Simulation summary

Within DFT (LDA), a Co substitutional on Si (Co_Si) in chalcopyrite magnesium silicon arsenide (1 in 10) is found to have a net spin moment of the cell of 1 μB and a largest spin moment on one atom of 0.748 μB. Within vdW-DF, a neutral N antisite on the S site (N_S) in NiC2N2S2 (space group C2/m, no. 12) (42-atom cell) is found to have a net spin moment of the cell of 11 μB and a largest spin moment on one atom of 1.338 μB. Within rev-vdW-DF2, Pb substituting for Al in LiZn2AlO4 (space group I-42m) (1 in 5) is found to have a net spin moment of the cell of 0.925 μB and a largest spin moment on one atom of 0.135 μB. Within RS-DDH, a Ga substitutional on Zn (Ga_Zn) (site 1 of 3) in MgZn3S4 (space group Cm, no. 8) (1 in 12) (remark: doubtful) is found to have a net spin moment of the cell of 0.500 μB and a largest spin moment on one atom of 0.141 μB.